formula, case, method, remark, "CBM energy at 0.56 of the distance from Γ to K, referenced to the top-surface vacuum level [eV]", CBM weight on layer 1 from the bottom [%], CBM weight on layer 2 from the bottom [%], CBM weight on layer 3 from the bottom [%], CBM weight on layer 4 from the bottom [%], CBM weight on layer 5 from the bottom [%]
a 5-layer stack of MoSe2 in AbA BcB CaC BcB AbA stacking, "sites lettered from the bottom, anions in capitals", rev-vdW-DF2 with spin-orbit coupling, not checked against measurements, -4.250, 14, 24, 23, 24, 14